First-principles data

According to DFT (PBE), ZrScN2 in Pmmn (m/n superlattice, m = 2, n = 2) has a density of states within about 0.4 eV of the Fermi level of 0.219 states/eV per atom. At the SCAN level, RhS2 in Pa-3 shows a density of states within about 0.4 eV of the Fermi level of 0.703 states/eV per atom. At the DFT (PBEsol) level, pyrite-type PdAs2 shows a density of states within about 0.4 eV of the Fermi level of 0.250 states/eV per atom, a shear modulus (Hill average) of 54.83 GPa, a Young's modulus (Hill average) of 144.1 GPa, an elastic constant C11 of 244.9 GPa, an elastic constant C12 of 71.55 GPa and an elastic constant C44 of 39.99 GPa. At the optB88-vdW level, PtAu in P4/mmm (remark: doubtful) shows a density of states within about 0.4 eV of the Fermi level of 0.800 states/eV per atom. According to DFT (LDA), In in Cmce has a density of states within about 0.4 eV of the Fermi level of 0.301 states/eV per atom. At the DFT (r2SCAN) level, LaScP2 in P4/mmm shows a density of states within about 0.4 eV of the Fermi level of 0.127 states/eV per atom and an energy of mixing from LaP and ScP in the Fm-3m structure of 197.4 meV/atom. At the DFT (PBEsol) level, Ba in Im-3m shows a density of states within about 0.4 eV of the Fermi level of 1.402 states/eV per atom, a shear modulus (Hill average) of 6.32 GPa, a Young's modulus (Hill average) of 15.44 GPa, an elastic constant C11 of 12.74 GPa, an elastic constant C12 of 7.50 GPa and an elastic constant C44 of 11.23 GPa. Experiment gives it a shear modulus of 4.9 GPa (bcc), a Young's modulus of 12.8 GPa (bcc), a C11 of 12.6 GPa (single crystal), a C12 of 8 GPa (single crystal) and a C44 of 10 GPa (bcc). At the DFT (PBE) level, TaTiC2 in P4/mmm (m/n superlattice, m = 1, n = 1) shows a density of states within about 0.4 eV of the Fermi level of 0.298 states/eV per atom, a Drude plasma energy (mean over directions) of 6.197 eV, a Drude plasma energy (in the basal plane) of 6.204 eV, a Drude plasma energy (along c) of 6.183 eV, a resistivity times mean free path, ρλ (mean over directions) of 9.402 10⁻¹⁶ Ω m² and a resistivity times mean free path, ρλ (in the basal plane) of 9.407 10⁻¹⁶ Ω m². According to DFT (PBE), TiInN2 in P4/mmm has a density of states within about 0.4 eV of the Fermi level of 0.431 states/eV per atom. According to DFT (PBE), Co2RhAl3 in P-3m1 (remark: doubtful) has a density of states within about 0.4 eV of the Fermi level of 0.410 states/eV per atom. According to revPBE, hcp Mg has a density of states within about 0.4 eV of the Fermi level of 0.378 states/eV per atom. According to revTPSS, AgPt in P4/mmm (remark: doubtful) has a density of states within about 0.4 eV of the Fermi level of 0.630 states/eV per atom.